DFT results

At the rev-vdW-DF2 level, CHOH adsorbed on the Ru(10$\bar{1}$5) surface with 1.8 preadsorbed Cp ligands per nm² (1.69 nm² of surface per periodic cell) shows a nearest-neighbour C_ads–Ru_surf distance of 2.05 Å, a C-H bond length of the adsorbed species of 1.11 Å, a C-O bond length of the adsorbed species of 1.39 Å and an O-H bond length of the adsorbed species of 0.99 Å.